[HSE06+D3] Ca4SO3Cl4 (space group C2, #5) (remark: doubtful: the cell and its end members may not have kept one structure): enthalpy of mixing ΔH_mix from the C2/m end members CaOCl and CaSCl = 3.383 meV per atom